Simulation summary

- matlockite-type BaFI in P4/nmm, -0.75% uniaxial strain along [110]: r²SCAN lowest q = 0 optical phonon frequency ν_opt (minus sign if imaginary) 64.45 cm^-1, orientationally averaged electronic relative permittivity εr,∞ 3.468, long-wavelength refractive index n∞ averaged over polarisation directions 1.862